rutile TiO2 (P42/mnm), Cr on Ti's site by r²SCAN with HSE06 band edges (remark: less sure for a partly filled d or f shell; the host's gap is unsure; this method missed its lab check) => transition level above valence band (+2/+1) 0.86 eV, transition level below conduction band (+2/+1) 2.52 eV, transition level above valence band (+1/0) 1.11 eV, transition level below conduction band (+1/0) 2.27 eV, transition level above valence band (0/-1) 1.37 eV, transition level below conduction band (0/-1) 2.00 eV
cobalt disilicide (Fm-3m), rhenium at the cobalt position (Re_Co) by r²SCAN + defect scattering theory (remark: not checked against measurements) => residual resistivity in the dilute limit 20.3 μΩ cm per at.%
an O vacancy in amorphous In-Ga-Zn oxide (In:Ga:Zn = 1:4:1), 174-atom sample no. 3 by r²SCAN + transition-state theory (remark: a learned potential made the glass; not checked against measurements) => activation energy of the defect's diffusivity (charge +2, 100 to 400 °C) 1.57 eV, log10 of the diffusivity's Arrhenius prefactor in cm²/s (charge +2, 100 to 400 °C) 0.3
4H-silicon carbide, fluorine at the carbon position (F_C), quasi-cubic C site, spin moment 1 μB in charge state +2 and 0 μB in charge state +1 by r2SCAN (remark: one charge is never the lowest (negative U); other motions may carry the capture; such barriers missed their lab check, and real ones can be far lower) => Marcus capture barrier (electron capture at charge +2) 0.39 eV
Mn at the Mo(110)/TiN(111) coincidence interface with Ti-terminated TiN, ground-state solute site, one solute per 0.98 nm² of interface, lattice-matched at 14:13 surface cells with a 0.8° twist, TiN strained by 0.2% and -2.7% by r2SCAN (remark: an idealized interface, with no sites tried inside the TiN) => shortest Mn-Mo distance from the solute 2.70 Å, shortest Mn-Ti distance from the solute 2.73 Å, shortest Mn-N distance from the solute 3.57 Å, Bader charge of the Mn solute -0.06 e, Hirshfeld magnetic moment of the Mn solute 3.34 μB, Voronoi volume of the Mn solute 16.3 Å³
ruthenium metal (P63/mmc), sheared along [1-100] on the (0001) plane with hydrostatic pressure held at 4 GPa, remaining stresses relaxed, stress and strain referenced to the hydrostatically compressed crystal by r2SCAN => strain normal to the plane (at 17.5% shear strain) 2.4 %
NH2 on the bare nickel (111) surface, intact molecule, surface coverage 1.20 nm^-2 by r²SCAN+rVV10 => deformation energy of the surface 0.13 eV, deformation energy of the adsorbate 0.02 eV, interaction energy of the deformed adsorbate and surface -3.12 eV, nonlocal dispersion term of the adsorption energy -0.16 eV, zero-point energy change on adsorption 0.18 eV, highest harmonic wavenumber of the adsorbate 3500 cm-1
the reaction Mo((CH3)3CN)2(N(CH3)2)2* → Mo((CH3)3CN)2(N(CH3)2)* + N(CH3)2* on Mo(110) precovered with 3.4 C2H5 per nm², 1.75 nm² cell by rev-vdW-DF2 (remark: this method missed its lab check on clean surfaces' barriers; the layer rearranges into a higher form than its reference, and a lower one may exist; the barrier may be too high, as the path starts above the reactants' lowest state) => activation barrier from the adsorbed reactant 0.49 eV
molybdenite (molybdenum(IV) sulfide) (P63/mmc), arsenic at the molybdenum position (As_Mo) by r²SCAN+rVV10 with HSE06 band edges (remark: this method missed its lab check on levels) => zero phonon line (electron capture at charge 0) 1.10 eV, relaxation energy (electron capture at charge 0) 0.06 eV, emission width at 300 K (electron capture at charge 0) 0.13 eV
amorphous In-Ga-Zn oxide (In:Ga:Zn = 2:2:1), O atom (bonded to 2 In and 2 Ga; 3.77 Å from the defect) at interstitial H (charge -1; as a hydroxyl; nearest metals Ga at 2.4 Å, Zn at 2.6 Å, Zn at 2.6 Å, In at 2.8 Å and Ga at 2.9 Å) by HSE06 on r²SCAN geometries (remark: such values missed their lab check; a learned potential made the glass; it may ionize in a larger cell; metals trap two of the electrons, and in HSE06 such forms are almost never as stable as charge +1) => quadrupole coupling C_Q of ¹⁷O -1.59 MHz
outward hopping of O at the Si termination of TaSi2(10-12), 5 O adatoms per cell (4.9 nm⁻²), the most weakly bound one resurfacing from its preferred site at most 2.15 Å deep to its preferred surface site while the rest remain adsorbed by BEEF-vdW on rescaled rev-vdW-DF2 geometries (remark: not checked against measurements; the saddle leads to a state with a displaced host atom) => overall barrier (without zero-point energy) 0.57 eV
an O vacancy near the interface of amorphous SiO2 on β-Ga2O3(-201), 1.0 Å into the β-Ga2O3 from interface 1, total charge 0, reaction: the O vacancy + H2 → 2 H on its cations by r²SCAN+rVV10 (remark: one path at one site in one model; not checked against measurements) => energy of the initial state relative to the neutral site alone and H2 in the gas -0.05 eV, energy of the transition state relative to the neutral site alone and H2 in the gas 1.68 eV, energy of the final state relative to the neutral site alone and H2 in the gas -0.21 eV
gas-phase EI fragmentation pathway AlCl(OH)2 + e⁻ → [AlCl(OH)]⁺ + OH + 2e⁻ by B2GP-PLYP-D3(BJ)//ωB97X-D3(BJ) (remark: not checked against measurements) => thermochemical threshold energy at 0 K 12.97 eV
amorphous InGaZnO4, O atom (bonded to 1 In, 1 Ga and 2 Zn at 1.91 to 2.19 Å), defect-free, quenched sample 3 by r2SCAN (remark: such values missed their lab check; a learned potential made the glass) => quadrupole coupling C_Q of ¹⁷O 2.57 MHz, field-gradient asymmetry η 0.35
La1 Rh1 Si1 (P213), geometry optimized at the r²SCAN level by HSE06 + Boltzmann transport with a constant mean free path (remark: the same calculation in r2SCAN missed its lab check) => ordinary weak-field Hall coefficient at 295 K (negative if electron-like) 11.2 ×10⁻¹⁰ m³/C
the reaction Rh(C2H4)(Cp)* → Rh(Cp)* + C2H4* on Si-terminated MnP-type RhSi(011) (axes b < a < c) by RPBE//rev-vdW-DF2 => activation barrier from the adsorbed reactant 0.38 eV
Hf0.5Zr0.5O2:Ti (Pca2₁, Ti on 6.25% of cation sites), biaxially strained (+1%) (001) film, one Hf15Zr15Ti2O64 special quasi-random supercell, monodomain state, direction 1 the long axis and direction 3 the polar axis, with P measured from fluorite by PBEsol (remark: not checked against measurements) => elastic constant C11 259 GPa, elastic constant C22 355 GPa, elastic constant C33 347 GPa, elastic constant C23 104 GPa, elastic constant C13 66 GPa, elastic constant C12 82 GPa
gaseous MoCl3(OMe)⁺, doublet, cation of: trichloro(methoxo)molybdenum by ωB97X-D3(BJ) => Hirshfeld charge on the Mo atom 0.86 e, least positive Hirshfeld charge on one Cl atom -0.01 e, most positive Hirshfeld charge on one Cl atom 0.03 e, Hirshfeld charge on the methoxo ligand 0.13 e, Hirshfeld spin population on the Mo atom 0.74, lowest Hirshfeld spin population on one Cl atom 0.03
Al(acac)3 adsorbed on the clean Cu(111) surface, intact molecule, surface coverage 0.67 nm^-2 by rev-vdW-DF2 (remark: the same calculation in r2SCAN+rVV10 missed its lab check) => adsorption energy (negative if bound) -0.69 eV
loss of one O atom from adsorbed HCOOH to the Rh(111) surface, leaving CHOH* and O* by r²SCAN+rVV10//rev-vdW-DF2 (remark: the same calculation in rev-vdW-DF2 missed its lab check; the slab's lower magnetic state isn't used) => activation barrier from the adsorbed reactant 1.04 eV, energy of the transition state relative to the gas-phase reactant 0.11 eV
wurtzite GaN (P63mc), vacancy of Ga next to a vacancy of N, charge +1, spin 1/2, about C1 symmetry, nucleus: N with 4 Ga at 1.95 Å, 2.98 Å from the atom with the most spin by PBEsol on HSE06 geometries => isotropic ¹⁴N hyperfine coupling a 2.91 MHz, axial ¹⁴N hyperfine coupling b (A∥ = a + 2b) 2.35 MHz, quadrupole coupling eQVzz/h of ¹⁴N -0.11 MHz, net spin on the atom (in its Voronoi cell) 0.043 electrons
tetragonal BaTiO3 (P4mm), Zn on Ba's site by DD-RSH-CAM (remark: the perfect host is probably unstable at 0 K; the carriers may be the host's own; a charge may not be stable; a further charge may be stable) => highest stable charge 4 e
fcc Al(111) capped with a thin melt-quenched Al2O3 layer, layer areal density 50 atoms/nm², average of 2 samples, 111 Å² in-plane cell by LAK + Boltzmann transport (remark: the same calculation in r2SCAN missed its lab check; a learned potential made the layer) => diffuseness 1 - p of electron scattering (share of drift momentum lost, 0 if specular) 0.831, added resistivity times thickness per surface of a thick film 8.03 μΩ cm nm
monoclinic hafnium dioxide (P21/c), iron at the hafnium position (Fe_Hf), charge 0, spin 2, about C1 symmetry, nucleus: Hf with 7 O at 2.04 to 2.23 Å, 3.13 Å from the atom with the most spin by r²SCAN on HSE06 geometries (remark: hardly checked against measurements for such a metal; the ground state is unsure; the isotropic part lacks core polarization) => isotropic ¹⁷⁷Hf hyperfine coupling a 4.77 MHz, axial ¹⁷⁷Hf hyperfine coupling b (A∥ = a + 2b) 0.51 MHz
a regular Ge-Ge bond near the interface of GeO2 on Ge(001), 1.1 Å into the Ge from interface 1, total charge 0, reaction: among the atoms of Ge-Ge + NH3, a step that breaks Ge-Ge, Ge-Ge, Ge-N and N-H and forms Ge-H, Ge-N and Ge-H by HSE06 (remark: one path at one site in one model; a more direct path may be much lower; not checked against measurements) => energy of the transition state relative to the neutral site alone and NH3 in the gas 3.30 eV
isolated Zr atom on a suspended pristine 1H-WS2 monolayer by RPBE on r²SCAN+rVV10 geometries (remark: not checked against measurements; assumes that the spin changes freely) => barrier to pass through the sheet from where it lands 3.91 eV
one Sb atom on free-standing monolayer 1T-HfSe2 with one Se vacancy in the upper face, at the transition state for passing through by r²SCAN+rVV10 (remark: the spin state depends on the k-mesh) => Hirshfeld moment of Sb 0.00 μB, net spin moment 1 μB
monoclinic (P21/c) ZrO2 with Lu on 6.25% of the cation sites and Nb on 6.25% of the cation sites, stress-free, one quasi-random Zr28Lu2Nb2O64 cell by r²SCAN+rVV10 => effective coordination number of Lu 6.8, mean bond length of Lu 2.221 Å, effective coordination number of Zr 6.7, mean bond length of Zr 2.141 Å, effective coordination number of Nb 6.5, mean bond length of Nb 2.045 Å
single interstitial Mo atom in a-Ti42C17N41, relaxed from the largest voids, site-averaged by PBEsol on r²SCAN geometries (remark: the same calculation in r2SCAN missed its lab check; a learned potential made the glass; single hops understate the barrier to diffusion) => barrier of the easiest single hop 1.18 eV, solution energy at the easiest hop's saddle (against bulk Mo) 1.26 eV
(111) face of TiN with a full O adlayer, one-third H-capped, occupying the positions of the missing next N layer, Cl atom (bonded to Ti of the surface) of reacted ClF3 (split into Cl (on Ti), 2 × F (on Ti) and HF (with H from the slab, with no bond to the surface)), coverage = 1.08/nm2 by r²SCAN+rVV10 (remark: an idealized termination; other products may be lower) => bond length Cl-Ti (to the surface) 2.24 Å, height above the adsorbate-free surface's top heavy atom 2.5 Å
gas-phase dissociative ionization e⁻ + Zr(NMe2)3 → Zr(NMe2)2⁺ + NMe2 + 2 e⁻ by r²SCAN-D4//ωB97X-D3(BJ) (remark: not checked against measurements) => thermochemical threshold energy at 0 K 9.14 eV
non-crystalline In–Ga–Zn oxide with [In]:[Ga]:[Zn] = 3:2:1, O atom (of those within 4 Å) whose 1s level changes most at an O vacancy (charge +2) by HSE06 ΔSCF on r²SCAN geometries (remark: not checked against measurements; a learned potential made the glass; without the cell's charged background, about 0.2 eV higher per unit of positive charge; some sites include a lasting rearrangement of the glass) => core-level O 1s binding-energy shift (relative to its element's mean in the defect-free film, mean over 8 sites) 0.06 eV, core-level O 1s binding-energy shift (relative to its element's mean in the defect-free film, lowest of 8 sites) -0.69 eV, core-level O 1s binding-energy shift (relative to its element's mean in the defect-free film, highest of 8 sites) 0.84 eV